Computed values

formula	symmetry	system	theory	mean radial displacement of the defect's first coordination shell (positive outward) [Å]	maximum displacement of a host atom from its unrelaxed position [Å]
TaMoS2Se2	P3m1	neutral V_Mo defect, 24-atom cell	PBE+D3(BJ)	-0.002	0.126